{"formula": "IrLa2O6", "sg": "P21/c, no. 14", "xc": "Boltzmann equation in r2SCAN", "fractional contribution of intermode tunnelling to κ_ph at room temperature from the phonon Boltzmann equation in r2SCAN [%]": 7.21, "average phonon linewidth-to-frequency ratio at room temperature from the Boltzmann transport equation with r2SCAN [%]": 2.48}
{"formula": "beta-sodium metavanadate", "sg": "Pnma, no. 62", "xc": "Boltzmann equation in r2SCAN", "fractional contribution of intermode tunnelling to κ_ph at room temperature from the phonon Boltzmann equation in r2SCAN [%]": 19.23, "max/min LTC anisotropy at room temperature (DFT-r2SCAN + BTE)": 4.16, "lowest directional κ_L at room temperature (r2SCAN, phonon BTE) [W/m·K]": 0.95, "average phonon linewidth-to-frequency ratio at room temperature from the Boltzmann transport equation with r2SCAN [%]": 5.25, "Tr(κ_L)/3 (r2SCAN, T = 300 K) [W/m·K]": 2.05}
{"formula": "AcTaO4", "sg": "Cmc21", "xc": "Boltzmann equation in r2SCAN", "fractional contribution of intermode tunnelling to κ_ph at room temperature from the phonon Boltzmann equation in r2SCAN [%]": 14.38, "max/min LTC anisotropy at room temperature (DFT-r2SCAN + BTE)": 3.74, "lowest directional κ_L at room temperature (r2SCAN, phonon BTE) [W/m·K]": 1.42, "average phonon linewidth-to-frequency ratio at room temperature from the Boltzmann transport equation with r2SCAN [%]": 3.61, "isotropic average of the lattice thermal conductivity tensor at room temperature (Boltzmann transport, r2SCAN meta-GGA) [W/m·K]": 3.09, "r2SCAN orientationally averaged lattice thermal conductivity κ_lat for 20 nm grains at room temperature [W/m·K]": 2.1}
{"formula": "Gd6WO12", "sg": "R-3", "xc": "Boltzmann equation in r2SCAN", "fractional contribution of intermode tunnelling to κ_ph at room temperature from the phonon Boltzmann equation in r2SCAN [%]": 11.00, "average phonon linewidth-to-frequency ratio at room temperature from the Boltzmann transport equation with r2SCAN [%]": 2.60}
{"formula": "In2TeS2", "sg": "I41md", "xc": "Boltzmann equation in r2SCAN+rVV10", "fractional contribution of intermode tunnelling to κ_ph at room temperature from the phonon Boltzmann equation in r2SCAN [%]": 4.69, "max/min LTC anisotropy at room temperature (DFT-r2SCAN + BTE)": 1.04, "lowest directional κ_L at room temperature (r2SCAN, phonon BTE) [W/m·K]": 1.73, "average phonon linewidth-to-frequency ratio at room temperature from the Boltzmann transport equation with r2SCAN [%]": 1.87, "isotropic average of the lattice thermal conductivity tensor at room temperature (Boltzmann transport, r2SCAN meta-GGA) [W/m·K]": 1.75}
{"formula": "1T-hafnium diselenide", "xc": "Boltzmann equation in r2SCAN+rVV10", "fractional contribution of intermode tunnelling to κ_ph at room temperature from the phonon Boltzmann equation in r2SCAN [%]": 0.84, "max/min LTC anisotropy at room temperature (DFT-r2SCAN + BTE)": 5.18, "lowest directional κ_L at room temperature (r2SCAN, phonon BTE) [W/m·K]": 2.22, "average phonon linewidth-to-frequency ratio at room temperature from the Boltzmann transport equation with r2SCAN [%]": 2.76, "average κ_lat (r2SCAN+vdW, 300 K) [W/m·K]": 8.39}
{"formula": "SbO5As", "sg": "P212121, no. 19", "xc": "Boltzmann equation in r2SCAN", "fractional contribution of intermode tunnelling to κ_ph at room temperature from the phonon Boltzmann equation in r2SCAN [%]": 4.30, "max/min LTC anisotropy at room temperature (DFT-r2SCAN + BTE)": 2.42, "lowest directional κ_L at room temperature (r2SCAN, phonon BTE) [W/m·K]": 3.82, "average phonon linewidth-to-frequency ratio at room temperature from the Boltzmann transport equation with r2SCAN [%]": 1.31, "Tr(κ_L)/3 (r2SCAN, T = 300 K) [W/m·K]": 6.06}
{"formula": "NbI4", "sg": "Cmc21", "xc": "Boltzmann equation in r2SCAN+rVV10", "fractional contribution of intermode tunnelling to κ_ph at room temperature from the phonon Boltzmann equation in r2SCAN [%]": 8.13, "max/min LTC anisotropy at room temperature (DFT-r2SCAN + BTE)": 6.23, "lowest directional κ_L at room temperature (r2SCAN, phonon BTE) [W/m·K]": 0.45, "average phonon linewidth-to-frequency ratio at room temperature from the Boltzmann transport equation with r2SCAN [%]": 2.14, "average κ_lat (r2SCAN+vdW, 300 K) [W/m·K]": 1.29}
{"formula": "NaPO3", "sg": "P21/c", "xc": "Boltzmann equation in r2SCAN", "fractional contribution of intermode tunnelling to κ_ph at room temperature from the phonon Boltzmann equation in r2SCAN [%]": 35.17, "lattice thermal conductivity anisotropy κ_max/κ_min at room temperature (r2SCAN)": 1.53, "smallest principal value of the lattice thermal conductivity tensor at room temperature calculated with the r²SCAN functional [W/m·K]": 0.90, "mean fractional phonon linewidth ⟨Γ/ω⟩ at room temperature from r²SCAN [%]": 4.4, "isotropic average of the lattice thermal conductivity tensor at room temperature (Boltzmann transport, r2SCAN meta-GGA) [W/m·K]": 1.11}
{"formula": "SnMg2SiP4", "sg": "I-4, no. 82", "xc": "Boltzmann equation in r2SCAN+rVV10", "fractional contribution of intermode tunnelling to κ_ph at room temperature from the phonon Boltzmann equation in r2SCAN [%]": 0.55, "max/min LTC anisotropy at room temperature (DFT-r2SCAN + BTE)": 1.04, "lowest directional κ_L at room temperature (r2SCAN, phonon BTE) [W/m·K]": 16.03, "mean phonon Γ/ω (r2SCAN+vdW, 300 K) [%]": 0.6, "isotropic average of the lattice thermal conductivity tensor at room temperature (Boltzmann transport, r2SCAN meta-GGA) [W/m·K]": 16.42}
{"formula": "Zn2CoTa2O8", "sg": "C2/c", "xc": "Boltzmann equation in r2SCAN", "fractional contribution of intermode tunnelling to κ_ph at room temperature from the phonon Boltzmann equation in r2SCAN [%]": 12.66, "mean fractional phonon linewidth ⟨Γ/ω⟩ at room temperature from r²SCAN [%]": 2.5}
{"formula": "Sn2TiO6", "sg": "P42/mnm, no. 136", "xc": "Boltzmann equation in r2SCAN", "fractional contribution of intermode tunnelling to κ_ph at room temperature from the phonon Boltzmann equation in r2SCAN [%]": 2.84, "max/min LTC anisotropy at room temperature (DFT-r2SCAN + BTE)": 1.19, "lowest directional κ_L at room temperature (r2SCAN, phonon BTE) [W/m·K]": 17.65, "average phonon linewidth-to-frequency ratio at room temperature from the Boltzmann transport equation with r2SCAN [%]": 1.43, "Tr(κ_L)/3 (r2SCAN, T = 300 K) [W/m·K]": 18.8}